Computed values

| formula | symmetry | case | functional | remark | isotropic component of the sulfur-33 hyperfine interaction [MHz] | anisotropic ³³S hyperfine parameter b (A∥ = a + 2b) [MHz] |
|---|---|---|---|---|---|---|
| monoclinic HfO2 | P21/c | Mg-S pair (Mg_Hf–S_O), charge -1, spin 1/2, on the O site with 3 Hf at a mean 2.08 Å, about C1 symmetry, nucleus: S with 1 O at 2.31 Å, 1 Mg at 2.36 Å and 3 Hf at 2.47 to 2.88 Å, part of the defect and with the most spin | DD-PBE0 on HSE06 geometries | this charge is never the stable one; the isotropic part lacks core polarization | 62.4 | 50.0 |